Simulation summary

r2SCAN+rVV10 run on Bi8Te3 [R-3m] finished: mean free path above which phonons carry half of the heat at 300 K (Boltzmann transport, r²SCAN) = 16.8 nm, fractional four-phonon contribution to the inverse lifetime of heat-carrying phonons at 300 K from Boltzmann transport theory at the r2SCAN level = 22.6 %